Task: estimate the GW (G0W0 from PBEsol) result for rutile (titanium dioxide) (remark: doubtful: the step to a band edge, which was taken from another method's bands, may not hold here).
Answer: theoretical E_g 3.25 eV
Measurements on it find a band gap of 3.0 eV (rutile).